First-principles data

hybrid DFT (HSE06) predicts that layered perovskite strontium orthotitanate has a net spin moment of 0.0 μB per atom.

r²SCAN+rVV10 gives cubic MgSb2Se4 in Fd-3m, cubic a net spin moment of 0.0 μB per atom.

DFT (LDA) gives orthorhombic Lu2Cd3Sn3 in Fmmm, orthorhombic a net spin moment of 0.0 μB per atom.

DFT-PBE gives orthorhombic RbBi2F7 in Cmm2, orthorhombic a net spin moment of 0.0 μB per atom.

DFT (r2SCAN) gives orthorhombic Li4PaAgSi3 in Pmm2, orthorhombic a net spin moment of 0.0 μB per atom.

r²SCAN+rVV10 predicts that orthorhombic technetium heptafluoride in Aea2, orthorhombic has a net spin moment of 0.0 μB per atom.

rev-vdW-DF2 predicts that monoclinic palladium bromide in P2_1/c, monoclinic has a net spin moment of 0.0 μB per atom.

DFT (r2SCAN) gives tetragonal LiSc2F7 in P4/mbm, tetragonal a net spin moment of 0.0 μB per atom.

r²SCAN+D4 predicts that LaBi2O4I in P4/mmm has a net spin moment of 0.0 μB per atom.

DFT (r2SCAN) gives SrYbRh4 in F-43m (remark: the magnetic order is undecided) a net spin moment of 0.0 μB per atom.

DFT (r2SCAN) predicts that orthorhombic BaBiCuS3 in Cmcm, orthorhombic has a net spin moment of 0.0 μB per atom.

r²SCAN+D4 predicts that Cd2SeCl2 in I-4m2 has a net spin moment of 0.0 μB per atom.

DFT (r2SCAN) gives BiTaBrF7 in P1 a net spin moment of 0.0 μB per atom.

DFT-PBEsol gives trigonal TiNb8C8 in P-31m, trigonal a net spin moment of 0.0 μB per atom.

r²SCAN+rVV10 gives monoclinic Zn3SbBr3 in Pm, monoclinic a net spin moment of 0.0 μB per atom.

r²SCAN+rVV10 predicts that CrTe2I in Cmcm has a net spin moment of 0.0 μB per atom.

DFT (r2SCAN) predicts that La2AgSeBr5 in Pm has a net spin moment of 0.0 μB per atom.

r²SCAN+rVV10 predicts that hexagonal Tl3TaO4 in P6_3/m, hexagonal has a net spin moment of 0.0 μB per atom.

DFT (r2SCAN) gives trigonal RbBaAlF6 in P3m1, trigonal a net spin moment of 0.0 μB per atom.

DFT (r2SCAN) predicts that tetragonal CaZn2Ge2 in I4/mmm, tetragonal has a net spin moment of 0.0 μB per atom.

DFT (r2SCAN) gives hexagonal NaPbAs in P6_3mc, hexagonal a net spin moment of 0.0 μB per atom.

DFT (r2SCAN) gives cubic Th3Al2C in P4_132, cubic a net spin moment of 0.0 μB per atom.

DFT (r2SCAN) predicts that ScMoC2 in Cmcm has a net spin moment of 0.0 μB per atom.

DFT (r2SCAN) gives BiTiSbO6 in P312 a net spin moment of 0.0 μB per atom.

DFT (r2SCAN) predicts that hexagonal Li4IrPt3 in P-6m2, hexagonal has a net spin moment of 0.0 μB per atom.

DFT (r2SCAN) gives orthorhombic Li4(BH4)Cl3 in Cmc2_1, orthorhombic a net spin moment of 0.0 μB per atom.

DFT (r2SCAN) predicts that CaIr2In7 in I4/mmm has a net spin moment of 0.0 μB per atom.

DFT (r2SCAN) predicts that epsilon-TiH2 in I4/mmm has a net spin moment of 0.0 μB per atom.

DFT (r2SCAN) predicts that SrIF in P4/nmm has a net spin moment of 0.0 μB per atom.

DFT (r2SCAN) predicts that cubic lithium chloride in Pm-3n, cubic has a net spin moment of 0.0 μB per atom.

DFT (r2SCAN) gives tetragonal Ba(N3)F in P4/nmm, tetragonal a net spin moment of 0.0 μB per atom.

r²SCAN+rVV10 predicts that tetragonal Th2Sb2AsS in P4mm, tetragonal has a net spin moment of 0.0 μB per atom.